Calculated properties

HCOOH on the bare copper (111) surface, molecular adsorption, coverage 1.14 nm⁻² by rev-vdW-DF2 -> closest bonding distance of adsorbate O to surface Cu 2.16 Å